According to SevenNet-l3i5 (machine-learned potential), MnPd2Co (space group I4/mmm) has a G_H of 62.55 GPa, a VRH-averaged elastic modulus E of 159.2 GPa, a single-crystal elastic constant C11 of 150.9 GPa, a single-crystal elastic constant C12 of 81.98 GPa, a single-crystal elastic constant C13 of 93.39 GPa and a single-crystal elastic constant C33 of 239.5 GPa. At the HSE level, Ca8Pd (space group Fm-3m) shows a G_H of 10.42 GPa, a VRH-averaged elastic modulus E of 26.44 GPa, a single-crystal elastic constant C11 of 28.06 GPa, a single-crystal elastic constant C12 of 14.51 GPa and a single-crystal elastic constant C44 of 13.91 GPa.